luzonite-type AlAs<sub>4</sub>Ga<sub>3</sub>, Ca<sub>Ga</sub>, ordered phase of the alloy by HSE06 -> nearest-neighbour Ca–As distance, charge state 0 2.76 angstrom, displacement of Ca from the lattice site in charge state 0 0.39 angstrom, nearest-neighbour Ca–As distance, charge state -1 2.72 angstrom, displacement of Ca from the lattice site in charge state -1 0.05 angstrom